- As substituting for Ga near the interface of Al2O3 with the cation-terminated In0.5Ga0.5As(001) surface, 0.6 Å into the In0.5Ga0.5As from interface 1, the upper cation-terminated (001) face of In0.5Ga0.5As against Al2O3: DFT (r2SCAN) (remark: one site in one model; shallow levels aren't counted) stable charge with the Fermi level at the VBM of In0.5Ga0.5As 2 e, stable charge with the Fermi level at the CBM of In0.5Ga0.5As 0.00 e